First-principles data

formula & symmetry & system & observed & functional & remark & ε$_{s}$ \\
\hline
WScAcO$_{6}$ & P312, no. 149 & - & - & r2SCAN+D3(BJ) & - & 22.6 \\
Li2TlPO4 & I-42m & - & - & PBEsol & - & 13.2 \\
ZrBa$_{6}$Se$_{2}$S$_{6}$ & Fm$\bar{3}$m, no. 225 & - & - & PBEsol & - & 14.8 \\
BaB$_{2}$PbO$_{6}$ & R$\bar{3}$, no. 148 & +1% equibiaxial strain in (10$\bar{1}$0) & - & PBEsol & - & 13.4 \\
SnZnNa$_{2}$SeS$_{3}$ & Cm, no. 8 & - & - & r2SCAN & - & 7.2 \\
scandium tantalate & I4$_{1}$md, no. 109 & - & - & r2SCAN & - & 38.9 \\
Sr2Al2Si2PN5 & P1 & - & - & PBEsol & - & 14.6 \\
B$_{6}$AsP$_{3}$Sb$_{2}$ & P1, no. 1 & - & - & PBEsol & doubtful & 10.9 \\
Ca2OTe & P4/nmm & - & - & PBEsol & - & 14.3 \\
SrGa2S4 & I422 & - & SrGa2S4 (orthorhombic, Fddd): static permittivity = 14 & PBEsol & - & 10.3 \\
Sr4BaO5 & I4/mmm & - & - & PBEsol & - & 39.7 \\
Rb2BaThS4 & P2/m & - & - & r2SCAN & - & 11.8 \\
LiAg3HfSe4 & P-43m & - & - & r2SCAN & - & 9.9 \\
Zn$_{3}$Mg$_{2}$Se$_{4}$Te & Imm2, no. 44 & pressure: 6 GPa & - & PBEsol & - & 8.6 \\
Ga$_{3}$InP$_{4}$ & P3m1, no. 156 & - & - & r2SCAN+D3(BJ) & doubtful & 11.4 \\
brownmillerite-type In$_{2}$Sr$_{2}$O$_{5}$ & - & -1.6% [100] uniaxial strain & - & r2SCAN & - & 12.5 \\
calcium hafnate & R$\bar{3}$, no. 148 & - & - & r2SCAN & - & 13.0 \\
potassium oxide & P4$_{2}$/mnm, no. 136 & - & K2O (Fm-3m): static permittivity = 16 (at 450 MHz) & N12 & doubtful & 10.2 \\
Mo$_{2}$CaSrO$_{8}$ & I$\bar{4}$, no. 82 & - & - & r2SCAN & - & 10.4 \\
Sr$_{3}$Na$_{3}$AsSb$_{2}$ & P$\bar{6}$2m, no. 189 & - & - & r2SCAN & - & 14.9 \\
TiCu$_{3}$LiS$_{4}$ & P$\bar{4}$3m, no. 215 & - & - & PBEsol & - & 8.7 \\
LT-PtTiGe & - & - & - & r2SCAN & - & 22.5 \\
Pt$_{2}$CdZnMg$_{2}$O$_{8}$ & Imm2, no. 44 & -0.5% [010] uniaxial strain & - & r2SCAN & - & 9.7 \\
rubidium hexachlorotitanate & P$\bar{3}$m1, no. 164 & - & - & PBEsol & - & 9.7 \\
CdLiCsS$_{2}$ & P3m1, no. 156 & - & - & PBEsol & - & 9.5 \\
AcCsF$_{4}$ & P4/mmm, no. 123 & +2% [001] uniaxial strain & - & PBEsol & - & 8.0 \\
InMg$_{2}$PN$_{4}$ & Pmn2$_{1}$, no. 31 & - & - & PBEsol & - & 9.7 \\
β′-MoO3 & P21/c & +2% biaxial strain in the (001) plane, other dimensions held & unstrained MoO3 (phase not stated): static permittivity = 12 (77 K, at 10 kHz) & PBEsol & doubtful & 237.2 \\
In$_{2}$ScKBr$_{6}$ & R3, no. 146 & - & - & PBEsol & - & 11.8 \\
aluminum monoxycarbide & P$\bar{4}$m2, no. 115 & - & - & PBEsol & doubtful & 11.6 \\
BaSrMgMoO6 & F-43m & - & - & PBEsol & - & 32.4 \\
Ta$_{2}$BiInO$_{8}$ & P$\bar{1}$, no. 2 & - & - & PBEsol & - & 38.5 \\